Simulation summary

* α-cristobalite SiO2(101) with 4.9 single silanols per nm², C atom (in C7H10HfN; bonded to H, 2 C and Hf; one of 5 alike) of the adsorbed product of the step O-Hf(C5H5)(NMe2)2* → O-Hf(C5H5)(NMeCH2)* + HNMe2 (earlier: HfCp(NMe2)3 binds at O-H and loses NMe2 as HNMe2), coverage 0.61 per nm²: HSE06 ΔSCF on r2SCAN+rVV10 geometries (remark: its lab check passed, but had no case like this; the product may have lower forms) C 1s XPS binding energy referred to the vacuum level of the surface before adsorption and calibrated to a single measured peak 289.97 eV
* unsupported ($\bar{1}$11) nanosheet comprising 6 cationic layers of m-HfO$_{2}$ (P21/c), bare, doped with 1 N for O and 1 F for O per 44 Å² cell, dopants in the second cation layer: r2SCAN+rVV10 (remark: not checked against measurements) solution energy (taking up HF and NH3 and giving off H2O) 1.661 eV per N, dopant-induced shift in the vacuum-level step ΔE$_{vac}$ (dopant side minus far side) 0.09 eV
* amorphous InGaZnO$_{4}$, Zn atom (bonded to 3 O at 1.87 to 1.91 Å), defect-free, melt-quenched sample 4: r2SCAN with semicore states (remark: such values missed their lab check; a learned potential made the glass) ⁶⁷Zn NMR quadrupolar coupling parameter C_Q 55.6 MHz
* Ru(0001)-p(2×2)-O (θ = 1/4, hcp sites), surface Ru atom (bonded to 9 Ru, and to O and C of the adsorbate; 1.2 Å below the adsorbate-free surface's top heavy atom; one of 2 alike) beside reacted W(CO)6 (split into C5O5W (on Ru) and CO (on Ru)), coverage = 0.99/nm2: r2SCAN+rVV10 (remark: other products may be lower) d$_{min}$(Ru–Ru) 2.55 angstrom, longest Ru–Ru bond length 2.74 angstrom, surface–adsorbate Ru–O bond length 2.13 angstrom, surface–adsorbate Ru–C bond length 2.26 angstrom
* W:HfO$_{2}$, tetragonal P42/nmc, 12.5% cation-site substitution with 6.25% cation-site vacancies as charge compensation, zero external stress, random alloy modelled by one Hf$_{26}$W$_{4}$O$_{64}$ SQS: HSE06 hybrid DFT (remark: the same calculation in r2SCAN+rVV10 missed its lab check; the tetragonal cell is distorted, and is tetragonal only on average) mean static dielectric constant at fixed strain 26.6, smallest principal component of the clamped static dielectric tensor 23.8, second-largest principal static permittivity at constant strain 26.7, largest eigenvalue of the static dielectric tensor at fixed strain 29.1
* Li5In4 [P-3m1], r2SCAN structure: PBEsol + Boltzmann transport with a constant relaxation time (remark: the same calculation in r2SCAN missed its lab check on Hall coefficients for a constant mean free path) weak-field ordinary Hall coefficient at 295 K with the magnetic field along the a axis 4.03 ×10⁻¹⁰ m³/C, ordinary weak-field Hall coefficient at 295 K with the field along the c axis (negative for electron-like carriers) 7.51 ×10⁻¹⁰ m³/C, directional mean of the ordinary Hall coefficient for ω$_{cτ}$ ≪ 1 at 295 K (R$_{H}$ < 0 for electrons) 5.19 ×10⁻¹⁰ m³/C
* reaction Ti(N(CH3)2)(Cp)* → Ti(N(CH3)2)* + (Cp)* on Al-terminated γ-TiAl(110): harmonic transition-state theory on rev-vdW-DF2 (remark: this method missed its lab check on barriers) log₁₀ of the forward rate constant k$_{f}$ (s⁻¹) at 200 °C -7.7, log₁₀ of the forward rate constant k$_{f}$ (s⁻¹) at 300 °C -3.9, log₁₀ of the forward rate constant k$_{f}$ (s⁻¹) at 400 °C -1.3, log10 of the reverse rate constant in s⁻¹ at 300 °C, per site at unit coverages 8.7
* HF* → F* + H* on Mo(321): rev-vdW-DF2 transition-state F–H bond length for the bond being broken 1.19 angstrom, absolute value of the transition-state imaginary frequency, frozen slab 1011 cm^-1, net Bader charge of the adsorbate at the transition state -0.45 e, ΔE$_{ZPE}$‡ for the forward reaction -0.14 eV
* w-AlN, defect pair of interstitial hydrogen and interstitial hydrogen, charge -1, spin 1/2, about C3v symmetry, nucleus: Al with 4 N at 1.87 to 1.90 Å, 3.67 Å from the atom with the most spin, mean of 3 alike: HSE06 hybrid DFT (remark: this charge is never the stable one; the isotropic part lacks core polarization) ²⁷Al principal hyperfine constant A$_{ii}$ (smallest in magnitude) 2.91 MHz, principal ²⁷Al hyperfine coupling of second-largest magnitude 3.35 MHz, largest-magnitude principal component of A(²⁷Al) 4.40 MHz
* gas-phase reaction Y(hfac)3 → Y(hfac)2 + hfac, hfac: hexafluoroacetylacetonato: a collision-limit estimate on r2SCAN-D4//PBE0-D3(BJ) (remark: not checked against measurements) maximum possible log10 k∞ at 200 °C, k∞ in s⁻¹ -28.5, maximum possible log10 k∞ at 300 °C, k∞ in s⁻¹ -19.8, maximum possible log10 k∞ at 400 °C, k∞ in s⁻¹ -13.6
* conversion of adsorbed CH$_{3}$NCH$_{2}$ and adsorbed oxygen into adsorbed CH$_{3}$NCH and adsorbed OH on W(110): harmonic transition-state theory on RPBE//rev-vdW-DF2 log10 of the forward reaction rate per site in s⁻¹ at unit coverages and 200 °C -3.4, log10 of the forward reaction rate per site in s⁻¹ at unit coverages and 300 °C -0.5, log10 of the forward reaction rate per site in s⁻¹ at unit coverages and 400 °C 1.5, log10 of the reverse rate constant in s⁻¹ at 300 °C, per site at unit coverages 4.6
* gas-phase reaction IrHF4 → IrF3 + HF: transition-state theory on CCSD(T)//PBE0-D3(BJ) (remark: not checked against measurements; spin-orbit coupling is treated only roughly; a ground state's spin is unsure) log10 of the high-pressure-limit unimolecular rate constant k∞ in s⁻¹ at 200 °C 6.5, log10 of the high-pressure-limit unimolecular rate constant k∞ in s⁻¹ at 300 °C 7.7, log10 of the high-pressure-limit unimolecular rate constant k∞ in s⁻¹ at 400 °C 8.6
* SiH$_{2}$N(CH$_{3}$)$_{2}$* dissociation into N(CH$_{3}$)$_{2}$* + SiH$_{2}$* on ScSi(010) with a mixed Sc/Si termination (c < a < b): rev-vdW-DF2 (remark: not checked against measurements; the program warned about an electronic state) ΔE$_{r}$ (each adsorbed species calculated separately) -0.17 eV
* reaction (Cp)* → CHCHCHCHCH* on N/Ti-terminated TiN(100): optB88-vdW//rev-vdW-DF2 (remark: not checked against measurements) ΔE$_{r}$ (each adsorbed species calculated separately) 2.08 eV
* GeP$_{3}$ [R$\bar{3}$m], crystal structure from r2SCAN: r2SCAN + Boltzmann transport with a constant mean free path (remark: not checked against measurements) orbital MR (B ⊥ I, Bλ = 100 T nm, three-axis average) 0.69 %, orbital MR (B ⊥ I, Bλ = 1000 T nm, three-axis average) 24 %, orbital magnetoresistance with field parallel to current (average of three axes, B times mean free path = 100 T nm) 0.38 %, orbital magnetoresistance with field parallel to current (average of three axes, B times mean free path = 1000 T nm) 15 %
* Si(100)-p(2×2) (clean, buckled dimers), C atom (bonded to 2 H, C and Al; C-C 1.53 Å, C-Al 1.99 Å; one of 2 alike) of intact adsorbed AlEt3, coverage = 0.85/nm2: r2SCAN ΔSCF on r2SCAN+rVV10 geometries (remark: its lab check passed, but had no case like this; at best metastable, as a reacted form is lower) C 1s XPS binding energy referred to the vacuum level of the surface before adsorption and calibrated to a single measured peak 287.93 eV
* TiNi$_{2}$Cu [Pmmn], relaxed using the r2SCAN functional, a the shortest axis and b the longest: r2SCAN meta-GGA mean Fermi velocity v$_{F}$ 4.27 ×10⁵ m/s
* missing oxygen atom in amorphous In-Zn oxide with an In-to-Zn atomic ratio of 1:3, mean over 3 sites with 4 Zn around the O site, Fermi level at the conduction band minimum, against ½O2: HSE06 hybrid DFT (remark: a learned potential made the glass; not checked against measurements; some of its traps are shallow in r2SCAN, and may ionise in a larger cell) defect formation energy, q = 0 3.55 eV
* the gas-phase dissociation GeF2Cl2 → GeF2Cl + Cl: ωB97M-V//ωB97X-D3(BJ) (remark: not checked against measurements) bond cleavage energy at 0 K 3.90 eV
* Ta,N-codoped polar orthorhombic HfO$_{2}$ (Pca2₁) with Ta on 3.12% of cation sites and N on 1.56% of anion sites, stress-free, one Hf$_{31}$TaO$_{63}$N SQS, monodomain, 1 = long axis, 3 = polarization direction with fluorite as the nonpolar reference: r2SCAN meta-GGA (remark: not checked against measurements) elastic stiffness constant C$_{11}$ 385 GPa, elastic stiffness constant C$_{22}$ 419 GPa, elastic stiffness constant C$_{33}$ 415 GPa, elastic stiffness constant C$_{23}$ 134 GPa, elastic stiffness constant C$_{13}$ 110 GPa, elastic stiffness constant C$_{12}$ 145 GPa
* star-C4 adsorbed on Si-terminated PtSi(011) (axes b < a < c), star-C4: three bare carbon atoms around a fourth: RPBE//rev-vdW-DF2 (remark: the same calculation in rev-vdW-DF2 missed its lab check; the surface itself rearranges) formation energy w.r.t. CH$_{4}$(g) + H$_{2}$(g) 11.82 eV
* oxygen-doped wurtzite AlN (6.25% of the anion sites) with 2.08% compensating cation vacancies, (0001) thin film biaxially strained by +2%, Al$_{47}$N$_{45}$O$_{3}$ simulation cell: r2SCAN meta-GGA (remark: the same calculation in r2SCAN+rVV10 missed its lab check) optical dielectric constant normal to the c-axis 4.13, electronic dielectric constant along [0001] 4.26
* conversion of adsorbed CH$_{2}$C and adsorbed oxygen into adsorbed CHC and adsorbed OH on Rh(111): rev-vdW-DF2 transition-state C–H bond length for the bond being broken 1.42 angstrom, H–O distance in the transition state, forming bond 1.21 angstrom, absolute value of the transition-state imaginary frequency, frozen slab 1452 cm^-1, net Bader charge of the adsorbate at the transition state -0.91 e, ΔE$_{ZPE}$‡ for the forward reaction -0.17 eV
* single Cu atom on S-deficient freestanding monolayer 1H-MoS$_{2}$, one S atom removed from the top surface, adsorbed from above, 80-atom sheet supercell: r2SCAN+rVV10 highest occupied molecular orbital (HOMO) energy with respect to the vacuum on the atom's side of the sheet -5.18 eV, ε$_{LUMO}$ relative to E$_{vac}$ on the atom's side -4.82 eV
* amorphous In-Ga-Zn-O (In:Ga:Zn = 10:1:1), Ga atom (bonded to 4 O at 1.82 to 1.89 Å), defect-free, melt-quenched sample 1: HSE06 on r2SCAN geometries (remark: such values missed their lab check; a learned potential made the glass) ⁷¹Ga NMR quadrupolar coupling parameter C_Q -21.7 MHz
* 2L-SnSe$_{2}$ (antiparallel, AbC AcB → AbC BaC sliding), layers pressed together at 4 GPa, registry given from bottom to top, anions as capital letters: rev-vdW-DF2 (remark: not checked against measurements) cell parameter a (kept at the isolated-layer value) 3.838 angstrom, change in the potential step ΔV = V(vacuum above) − V(vacuum below) -111.2 mV, reversible 2D polarisation P$_{⊥}$ (half the absolute change in perpendicular dipole moment per unit area) 0.492 pC/m, 2D elastic tensor component C$_{11}$ of one layer 62.0 N/m, 2D elastic tensor component C$_{12}$ of one layer 14.7 N/m
* CoSi$_{2}$ [Fm$\bar{3}$m], fluorite structure, [111] tension superimposed on a constant hydrostatic tension of 2 GPa, other stress components relaxed, stress and strain relative to the hydrostatic state: r2SCAN meta-GGA (remark: the structure may change to another form before the highest stress) lowest phonon frequency at 17.5% tensile strain (small-supercell wavevectors, translational modes excluded, negative if imaginary) 2.57 THz, lowest phonon frequency at 22.5% tensile strain (small-supercell wavevectors, translational modes excluded, negative if imaginary) 1.13 THz
* Ta at the Σ9 (221)[1-10] symmetric tilt grain boundary in fcc Cu, substituting for Cu, 2.61 solute atoms per nm²: LAK + Landauer transport (remark: the same calculation in r2SCAN missed its lab check on pure metals' clean boundaries; may not be converged) additional specific resistance due to the solute 0.546 fΩ m², Sharvin-corrected specific resistance 0.800 fΩ m², R̄ 47.7 %, Landauer conductance per unit cross-sectional area 0.5958 ×10¹⁵ S/m²
* CaF$_{2}$(311) [Fm$\bar{3}$m], fluorite-type structure, 16.4 Å slab, relaxed in the 1×1 cell, a corrugated cut whose sides interlock by 0.82 Å, with F outermost on both sides: r2SCAN meta-GGA (remark: may be a surface state) energy to raise an electron from the highest filled state to the vacuum level 8.65 eV
* gaseous SbFCl, name: chlorofluoroantimony: binary-encounter-Bethe (BEB) theory on Hartree-Fock orbitals with an ωB97M-V threshold (remark: not checked against measurements) electron-impact total ionization cross section (TICS) at 70 eV 7.90 Å², electron-impact total ionization cross section (TICS) at 100 eV 7.64 Å², electron-impact total ionization cross section (TICS) at 200 eV 6.03 Å², electron-impact total ionization cross section (TICS) at 500 eV 3.54 Å², electron-impact total ionization cross section (TICS) at 1000 eV 2.15 Å²
* Pt(111) with N at the transition state for inward diffusion, 2.1 × 10¹⁴ N atoms/cm², between the preferred adsorption site and the preferred site up to 2.15 Å below the surface: rev-vdW-DF2 height of N relative to the top atomic plane of the clean surface 0.23 angstrom, distance from the nitrogen atom to its nearest platinum neighbor 1.89 angstrom, q$_{Bader}$(N) -0.64 e
* gas-phase reaction AlMe2(OEt) → AlMe(OEt) + Me: a collision-limit estimate on CCSD(T)//PBE0-D3(BJ) (remark: not checked against measurements) maximum possible log10 k∞ at 200 °C, k∞ in s⁻¹ -20.0, maximum possible log10 k∞ at 300 °C, k∞ in s⁻¹ -13.4, maximum possible log10 k∞ at 400 °C, k∞ in s⁻¹ -8.7